crystal; symmetry; system; theory; result; expt.
rhombohedral YSc5In2N8; R3m; +3% [11-20] uniaxial strain; SevenNet-l3i5+D3(BJ) (machine-learned potential); "energy relative to the unstrained cell 9.295 meV/atom; uniaxial stress, positive in tension 8.123 GPa"; -
β-tin Si; I41/amd; -; PET-MAD-S 1.6 (machine-learned potential); energy relative to the Cmcm structure 311.9 meV/atom; -
CdCaO2; P-4m2; -; DFT-PBEsol; "elastic constant C33 73.69 GPa; elastic constant C44 30.58 GPa; Poisson's ratio (Hill average) 0.408; longitudinal speed of sound in a polycrystal 4.591 km/s; transverse speed of sound in a polycrystal 1.806 km/s; elastic Debye temperature 238.6 K"; -
tetragonal HfTaC2; P4/mmm; -; DFT-PBE; "lattice constant a 3.225 Å; lattice constant c 4.539 Å; density 13.48 g/cm³; mean distance to the nearest neighbour 2.270 Å; shortest distance from Ta to its first shell of neighbours 2.270 Å; longest distance from Ta to its first shell of neighbours 2.281 Å"; Ta0.5Hf0.5C (alloy, rock salt, Fm-3m): density = 13.6 g/cm³ (X-ray diffraction)
tetragonal SnSi9; I-4m2; +1% [001] uniaxial strain; PBE0; computed smallest direct gap 1.547 eV; -
tetragonal TiNiCuZn; P4mm; -; MACE-MPA-0 (machine-learned potential); formation energy -0.2 eV per atom; -
orthorhombic W3GeSi5; Fmm2; +1.5% (001) biaxial strain; PET-MAD-S 1.6 (machine-learned potential); "energy relative to the unstrained cell 7.963 meV/atom; mean in-plane stress, positive in tension 6.044 GPa"; -
trigonal Ga3AlP3Sb; P3m1; -; MACE-MPA-0 (machine-learned potential); volume 23 Å³ per atom; -
orthorhombic KRbAu2O4; Amm2; -2% (001) biaxial strain; DFT-r2SCAN; computed smallest direct gap 2.301 eV; -
theta-CuGa2; P4/mmm; -0.75% biaxial strain in the (001) plane; DFT-r2SCAN; lowest optical phonon at the zone centre (negative if imaginary) 76.40 cm⁻¹; -
orthorhombic NbSnO4; Cmmm; P = 9 GPa; DFT-PBEsol; "lattice constant a 6.700 Å; lattice constant b 6.808 Å; lattice constant c 3.056 Å; density 6.566 g/cm³; mean distance to the nearest neighbour 2.003 Å; shortest distance from Nb to its first shell of neighbours 1.971 Å"; -
hexagonal LaZnTl; P63/mmc; -; MACE-MPA-0 (machine-learned potential); volume 26 Å³ per atom; -